rhombohedral ZnInGaO4 (R3m, No. 160), indium-site strontium by HSE06 hybrid DFT -> distance from the Sr atom to its nearest neighbour, O (charge +1) 2.37 Å, displacement of the Sr atom from the lattice site (charge +1) 0.23 Å